{"formula": "bare (111)-oriented rhodium surface", "case": "surface Rh atom (bonded to 9 Rh, and to Sn of the adsorbate; level with the adsorbate-free surface's top heavy atom; one of 2 alike) beside intact adsorbed Sn(NMe2)4, areal coverage of 1.01 per square nanometer", "xc": "PBEsol ΔSCF on r²SCAN+rVV10 geometries", "remark": "its lab check passed, but had no case like this; partly dissociated, with a bond stretched by over 18%; at best metastable, as a reacted form is lower", "core-level Rh 3d5/2 binding energy (from the Fermi level, calibrated to one measured line) [eV]": 306.79, "core-level Rh 3d5/2 binding-energy shift (relative to the substrate's own line) [eV]": -0.43}